Q: What does PBEsol ΔSCF on r2SCAN+rVV10 geometries give for a surface Ru atom (bonded to O and 9 Ru, and to 2 C and W of the adsorbate; 0.9 Å below the adsorbate-free surface's top heavy atom) beside reacted W(CO)6 (split into C5O5W (on Ru) and CO (on Ru)) on (2×2)-O/Ru(0001) (0.25 ML, hcp hollow) (surface coverage 0.99 nm⁻²) (remark: its lab check passed, but had no case like this; other products may be lower)?
A: The Ru 3d5/2 binding energy (referenced to the Fermi level, calibrated to one measured line) is 280.13 eV and the Ru 3d5/2 chemical shift referenced to the substrate's own Ru 3d5/2 line is 0.14 eV.